crystal; symmetry; case; method; conduction band minimum below the vacuum level [eV]
SrRbCO3F; P-6m2; (11-20)-oriented surface, 13.2 Å thick film; HSE06 hybrid DFT; 1.4
zircon-type YPO4; -; (110)-oriented surface, 12.2 Å thick film; DFT-LDA; 2.9
β-NaFeO2-type GaLiS2; -; (100)-oriented surface, 9.8 Å thick film; PBE0@PBE; 2.8
NbN; I4_1md; (110)-oriented surface, 7.2 Å thick film; HSE06@PBE; 2.4